DFT results

| compound | symmetry | system | method | remark | result |
|---|---|---|---|---|---|
| YSc2 | P6/mmm | (11-20) surface | DFT-r2SCAN | - | work function Φ 3.62 eV |
| (01-12) ZnGeF6 surface | No. 148 | - | r2SCAN+rVV10 | - | ionization energy (IE) calculated with a semilocal XC functional 10.65 eV; electron affinity at the semilocal level 5.14 eV |
| Co3Mn4O14 | No. 9 | - | r2SCAN+U+rVV10 | - | mass per unit volume 4.61 g/cm3; signed distance to the hull of all other phases (positive above) 143 meV atom⁻¹ |
| ScTi8N11 | No. 12 | - | DFT-r2SCAN | - | volume per atom 10.5 Å^3/atom |
| Ag2BiO4 | P43 | - | DFT-r2SCAN | - | magnetization M 0.00 μB per atom |
| Ca4Cu3Ga | Pmc21 | (012) surface | DFT-r2SCAN | - | surface energy γ 0.78 J m-2 |
| Zr3Si2AsS3 | No. 59 | - | DFT-r2SCAN | - | shear modulus μ 76 GPa; Young's modulus of elasticity 190 GPa |
| Li4MoO5 | No. 79 | - | r2SCAN+U | - | incompressibility 75 GPa |
| LiCuGa2O4 | No. 164 | - | DFT-r2SCAN | - | incompressibility 152 GPa |
| Ru4Ir6Sb11Te9 | No. 1 | - | r2SCAN+rVV10 | - | incompressibility 128 GPa |
| ordered MgSnAs1.5P0.5 | No. 5 | - | r2SCAN+rVV10 | - | incompressibility 57 GPa |
| Zr6Ni7Ga16 | No. 225 | - | DFT-r2SCAN | - | calculated band gap Eg 0.00 eV |
| Ni(BF4)F2 | No. 12 | - | r2SCAN+rVV10 | - | volume per atom 11.0 Å^3/atom |
| SrCu9In2 | P4/mbm | (100) surface | DFT-r2SCAN | on the Cu side of (100), N next to Cu and Sr, H to Cu | r2SCAN NH3(g) dissociative chemisorption barrier 0.24 eV; DFT-r2SCAN reaction barrier for NH3 dissociation from the adsorbed molecular precursor 1.01 eV; ETS for NH3 dissociation in r2SCAN 0.24 eV; energy of dissociatively adsorbed NH3 with adjacent fragments, using the r²SCAN functional -1.01 eV |
| Mg6Ni16P7 | No. 225 | - | DFT-r2SCAN | - | mass per unit volume 6.36 g/cm3; signed distance to the hull of all other phases (positive above) 22 meV atom⁻¹; cohesive energy 4.27 eV atom⁻¹; DOS at EF 0.39 per eV per atom |
| Ti2Ru2Pt2Al | No. 139 | - | DFT-r2SCAN | - | mass per unit volume 11.59 g/cm3; signed distance to the hull of all other phases (positive above) 66 meV atom⁻¹; cohesive energy 6.13 eV atom⁻¹; DOS at EF 0.58 per eV per atom |